Computed values

We ran DFT (r2SCAN) on MoAlGe (P3212) (on the lattice of MoSiGe) (remark: without LO-TO splitting) and found that its top zone-centre optical mode is 383 1/cm. When ScPtPdIn (F-43m) (-2.4% biaxial strain in the (111) plane) is calculated with hybrid DFT (HSE06) (remark: without LO-TO splitting), the top zone-centre optical mode is 237 1/cm. We ran HSEsol on tetragonal Ru1 Si2 (I4/mcm, no. 140) (remark: without LO-TO splitting) and found that its top zone-centre optical mode is 442 1/cm. When Zr2Fe2Al (Immm) (-3% uniaxial strain along [100]) is calculated with hybrid DFT (HSE06) (remark: without LO-TO splitting), the top zone-centre optical mode is 344 1/cm. When L12 TiCo₃ (Pm-3m, no. 221) (biaxial ε∥ = -2.4%, (111) plane) is calculated with DFT (r2SCAN) (remark: doubtful; without LO-TO splitting), the top zone-centre optical mode is 327 1/cm. We ran DFT (PBEsol) on tetragonal Cu4 La1 Zn2 (I4/mmm, no. 139) (remark: without LO-TO splitting) and found that its top zone-centre optical mode is 245 1/cm. When orthorhombic Ba1 O10 Si2 Sr5 (Fmm2, no. 42) (biaxial ε∥ = -1.2%, (001) plane) is calculated with DFT (PBEsol) (remark: without LO-TO splitting), the top zone-centre optical mode is 923 1/cm. We ran DFT (PBEsol) on rhombohedral As4 Cd3 Hg1 Sb4 (R3m, no. 160) (remark: without LO-TO splitting) and found that its top zone-centre optical mode is 170 1/cm. We ran DFT (PBEsol) on tetragonal Cd1 K2 Se4 Si1 (I-4, no. 82) (remark: without LO-TO splitting) and found that its top zone-centre optical mode is 407 1/cm. When orthorhombic Pb2 Y1 (Cmcm, no. 63) (biaxial ε∥ = +1.5%, (100) plane) is calculated with PET-MAD-S 1.6 (machine-learned potential) (remark: without LO-TO splitting), the top zone-centre optical mode is 140 1/cm. When rhombohedral Al1 Ge1 Te2 (R-3m, no. 166) (in the InGeTe₂ lattice) is calculated with DFT (PBEsol) (remark: without LO-TO splitting), the top zone-centre optical mode is 206 1/cm. When hexagonal Al2 Ga1 N3 (P6₃mc, no. 186) (P = 4 GPa) is calculated with DFT (PBEsol) (remark: without LO-TO splitting), the top zone-centre optical mode is 855 1/cm.